formula; space group; case; method; remark; diagonal element of the isotropic on-site force-constant matrix of Mo [eV/Å²]
3C-SiC; F-43m; Mo on Si's site, neutral, 2 unpaired electrons; PBEsol; from a small supercell, whose images affect the defect strongly; 19.8